Compound; System; Method; Remark; Transition level above valence band of Al0.25Ga0.75N (0/-1) [eV]
•N≡Ga3 dangling bond with an added Cl, near the interface of Si3N4 on polar-face Al0.25Ga0.75N; depth 1.0 Å in the Al0.25Ga0.75N, N-polar (000-1) face against Si3N4, interface 2; HSE06; "one site in one model; a metastable level; a lower structure may be missing; the passivant also bonds to other atoms; the passivant doesn't stay bonded at the defect; the defect moves or rebonds away from this site; this method missed its lab check"; 2.32